Computed values

formula; space group; functional; result
Cu4FeGe2S7; C2; r2SCAN and PBEsol+U; elastic modulus c46 -2.2 GPa
monoclinic RbBe₂F₅; C2; DFT-r2SCAN; "elastic modulus c44 16.5 GPa; elastic modulus c55 20.7 GPa; elastic modulus c66 20.3 GPa; elastic modulus c15 6.0 GPa; elastic modulus c25 -15.3 GPa; elastic modulus c35 -0.9 GPa"